Computed values

[r2SCAN+rVV10 shifted to the HSE06 gap] KZn2Cl5 in P21/m: direct absorption edge (α = 1 μm⁻¹) = 5.80 eV, calculated E_onset − Eg = 0.08 eV, direct absorption edge (α = 10 μm⁻¹) = 6.51 eV, absorption coefficient at 589 nm from direct transitions = 0.00 per μm, maximum theoretical PV efficiency for a 0.5-micrometer-thick absorber (direct absorption only) = 0.0 %
[r2SCAN shifted to the HSE06 gap] TiZr2Ba3O9 in P-3m1, No. 164: direct absorption edge (α = 1 μm⁻¹) = 4.31 eV, calculated E_onset − Eg = 0.25 eV, direct absorption edge (α = 10 μm⁻¹) = 4.64 eV, absorption coefficient at 589 nm from direct transitions = 0.00 per μm, maximum theoretical PV efficiency for a 0.5-micrometer-thick absorber (direct absorption only) = 0.0 %
[r2SCAN shifted to the HSE06 gap] Pt2Sr3O6 in C2/c, No. 15: direct absorption edge (α = 1 μm⁻¹) = 3.78 eV, calculated E_onset − Eg = 0.18 eV, direct absorption edge (α = 10 μm⁻¹) = 4.19 eV, absorption coefficient at 589 nm from direct transitions = 0.00 per μm, maximum theoretical PV efficiency for a 0.5-micrometer-thick absorber (direct absorption only) = 0.4 %
[r2SCAN+U+rVV10 shifted to the HSE06 gap] CoHfF6 in C2/m: direct absorption edge (α = 1 μm⁻¹) = 7.01 eV, calculated E_onset − Eg = 1.80 eV, direct absorption edge (α = 10 μm⁻¹) = 7.36 eV, absorption coefficient at 589 nm from direct transitions = 0.00 per μm, maximum theoretical PV efficiency for a 0.5-micrometer-thick absorber (direct absorption only) = 0.0 %
[r2SCAN+rVV10 shifted to the HSE06 gap] PaGa2Cl8 in C2/m, No. 12: direct absorption edge (α = 1 μm⁻¹) = 3.68 eV, calculated E_onset − Eg = 0.61 eV, direct absorption edge (α = 10 μm⁻¹) = 5.26 eV, absorption coefficient at 589 nm from direct transitions = 0.00 per μm, maximum theoretical PV efficiency for a 0.5-micrometer-thick absorber (direct absorption only) = 0.8 %
[r2SCAN+U+rVV10 shifted to the HSE06 gap] CoAs2F12 in P-1, No. 2: direct absorption edge (α = 1 μm⁻¹) = 6.03 eV, calculated E_onset − Eg = 0.79 eV, direct absorption edge (α = 10 μm⁻¹) = 7.51 eV, absorption coefficient at 589 nm from direct transitions = 0.00 per μm, maximum theoretical PV efficiency for a 0.5-micrometer-thick absorber (direct absorption only) = 0.0 %
[r2SCAN shifted to the HSE06 gap] Ca7KSi3O12F3 in P31c, No. 159: direct absorption edge (α = 1 μm⁻¹) = 7.06 eV, calculated E_onset − Eg = 0.48 eV, direct absorption edge (α = 10 μm⁻¹) = 7.72 eV, absorption coefficient at 589 nm from direct transitions = 0.00 per μm, maximum theoretical PV efficiency for a 0.5-micrometer-thick absorber (direct absorption only) = 0.0 %
[r2SCAN shifted to the HSE06 gap] TiGdSbO6 in P312, No. 149: direct absorption edge (α = 1 μm⁻¹) = 4.91 eV, calculated E_onset − Eg = 0.30 eV, direct absorption edge (α = 10 μm⁻¹) = 5.21 eV, absorption coefficient at 589 nm from direct transitions = 0.00 per μm, maximum theoretical PV efficiency for a 0.5-micrometer-thick absorber (direct absorption only) = 0.0 %
[r2SCAN+rVV10 shifted to the HSE06 gap] AlLiS3O6Cl4 in Pnma, No. 62: direct absorption edge (α = 1 μm⁻¹) = 4.11 eV, calculated E_onset − Eg = 0.02 eV, direct absorption edge (α = 10 μm⁻¹) = 4.19 eV, absorption coefficient at 589 nm from direct transitions = 0.00 per μm, maximum theoretical PV efficiency for a 0.5-micrometer-thick absorber (direct absorption only) = 0.0 %
[r2SCAN shifted to the HSE06 gap] Na3NdB2O6 in P21/c, No. 14 (remark: 4f levels left out): direct absorption edge (α = 1 μm⁻¹) = 6.36 eV, calculated E_onset − Eg = 0.72 eV, direct absorption edge (α = 10 μm⁻¹) = 7.23 eV, absorption coefficient at 589 nm from direct transitions = 0.00 per μm, maximum theoretical PV efficiency for a 0.5-micrometer-thick absorber (direct absorption only) = 0.0 %
[r2SCAN shifted to the HSE06 gap] CsCaHfF7 in Cmcm: direct absorption edge (α = 1 μm⁻¹) = 9.27 eV, calculated E_onset − Eg = 0.36 eV, direct absorption edge (α = 10 μm⁻¹) = 9.89 eV, absorption coefficient at 589 nm from direct transitions = 0.00 per μm, maximum theoretical PV efficiency for a 0.5-micrometer-thick absorber (direct absorption only) = 0.0 %
[r2SCAN shifted to the HSE06 gap] Rb4SiO4 in C2/c: direct absorption edge (α = 1 μm⁻¹) = 5.19 eV, calculated E_onset − Eg = 1.05 eV, direct absorption edge (α = 10 μm⁻¹) = 5.63 eV, absorption coefficient at 589 nm from direct transitions = 0.00 per μm, maximum theoretical PV efficiency for a 0.5-micrometer-thick absorber (direct absorption only) = 0.0 %
[r2SCAN shifted to the HSE06 gap] SrTeO4 in C2/c, No. 15: direct absorption edge (α = 1 μm⁻¹) = 3.66 eV, calculated E_onset − Eg = 0.25 eV, direct absorption edge (α = 10 μm⁻¹) = 4.89 eV, absorption coefficient at 589 nm from direct transitions = 0.00 per μm, maximum theoretical PV efficiency for a 0.5-micrometer-thick absorber (direct absorption only) = 0.7 %
[r2SCAN+rVV10 shifted to the HSE06 gap] Na3P3O9·6H2O in P-1, No. 2: direct absorption edge (α = 1 μm⁻¹) = 7.58 eV, calculated E_onset − Eg = 0.47 eV, direct absorption edge (α = 10 μm⁻¹) = 9.05 eV, absorption coefficient at 589 nm from direct transitions = 0.00 per μm, maximum theoretical PV efficiency for a 0.5-micrometer-thick absorber (direct absorption only) = 0.0 %
[r2SCAN shifted to the HSE06 gap] PON in P32, No. 145: direct absorption edge (α = 1 μm⁻¹) = 7.42 eV, calculated E_onset − Eg = 0.25 eV, direct absorption edge (α = 10 μm⁻¹) = 7.44 eV, absorption coefficient at 589 nm from direct transitions = 0.00 per μm, maximum theoretical PV efficiency for a 0.5-micrometer-thick absorber (direct absorption only) = 0.0 %
[r2SCAN+rVV10 shifted to the HSE06 gap] N2H8TiF6 in P-3m1, No. 164: direct absorption edge (α = 1 μm⁻¹) = 7.24 eV, calculated E_onset − Eg = 0.05 eV, direct absorption edge (α = 10 μm⁻¹) = 7.30 eV, absorption coefficient at 589 nm from direct transitions = 0.00 per μm, maximum theoretical PV efficiency for a 0.5-micrometer-thick absorber (direct absorption only) = 0.0 %
[r2SCAN+rVV10 shifted to the HSE06 gap] NpRbCsCl6 in P-31c, No. 163: direct absorption edge (α = 1 μm⁻¹) = 3.66 eV, calculated E_onset − Eg = 0.05 eV, direct absorption edge (α = 10 μm⁻¹) = 5.62 eV, absorption coefficient at 589 nm from direct transitions = 0.00 per μm, maximum theoretical PV efficiency for a 0.5-micrometer-thick absorber (direct absorption only) = 0.4 %
[r2SCAN shifted to the HSE06 gap] Na2CdSi2S6 in Cc: direct absorption edge (α = 1 μm⁻¹) = 4.21 eV, calculated E_onset − Eg = 0.11 eV, direct absorption edge (α = 10 μm⁻¹) = 4.64 eV, absorption coefficient at 589 nm from direct transitions = 0.00 per μm, maximum theoretical PV efficiency for a 0.5-micrometer-thick absorber (direct absorption only) = 0.0 %
[r2SCAN+rVV10 shifted to the HSE06 gap] BiTl2P2S7 in C2/c, No. 15: direct absorption edge (α = 1 μm⁻¹) = 2.96 eV, calculated E_onset − Eg = 0.18 eV, direct absorption edge (α = 10 μm⁻¹) = 3.19 eV, absorption coefficient at 589 nm from direct transitions = 0.00 per μm, maximum theoretical PV efficiency for a 0.5-micrometer-thick absorber (direct absorption only) = 4.8 %
[r2SCAN shifted to the HSE06 gap] baddeleyite-type TaON: direct absorption edge (α = 1 μm⁻¹) = 3.47 eV, calculated E_onset − Eg = 0.32 eV, direct absorption edge (α = 10 μm⁻¹) = 3.83 eV, absorption coefficient at 589 nm from direct transitions = 0.00 per μm, maximum theoretical PV efficiency for a 0.5-micrometer-thick absorber (direct absorption only) = 1.3 %
[r2SCAN+rVV10 shifted to the HSE06 gap] ZnMgBr4 in C2/m, No. 12: direct absorption edge (α = 1 μm⁻¹) = 4.76 eV, calculated E_onset − Eg = 0.12 eV, direct absorption edge (α = 10 μm⁻¹) = 5.38 eV, absorption coefficient at 589 nm from direct transitions = 0.00 per μm, maximum theoretical PV efficiency for a 0.5-micrometer-thick absorber (direct absorption only) = 0.0 %
[r2SCAN shifted to the HSE06 gap] natrolite (Na2Al2Si3O10·2H2O): direct absorption edge (α = 1 μm⁻¹) = 7.55 eV, calculated E_onset − Eg = 1.14 eV, direct absorption edge (α = 10 μm⁻¹) = 8.29 eV, absorption coefficient at 589 nm from direct transitions = 0.00 per μm, maximum theoretical PV efficiency for a 0.5-micrometer-thick absorber (direct absorption only) = 0.0 %
[r2SCAN+rVV10 shifted to the HSE06 gap] C2H6CsF2Ga in C2/c, No. 15: direct absorption edge (α = 1 μm⁻¹) = 6.12 eV, calculated E_onset − Eg = 0.03 eV, direct absorption edge (α = 10 μm⁻¹) = 7.51 eV, absorption coefficient at 589 nm from direct transitions = 0.00 per μm, maximum theoretical PV efficiency for a 0.5-micrometer-thick absorber (direct absorption only) = 0.0 %
[r2SCAN+U+rVV10 shifted to the HSE06 gap] PtNiCl6 in P-31c, No. 163: direct absorption edge (α = 1 μm⁻¹) = 3.34 eV, calculated E_onset − Eg = 0.05 eV, direct absorption edge (α = 10 μm⁻¹) = 3.51 eV, absorption coefficient at 589 nm from direct transitions = 0.00 per μm, maximum theoretical PV efficiency for a 0.5-micrometer-thick absorber (direct absorption only) = 2.1 %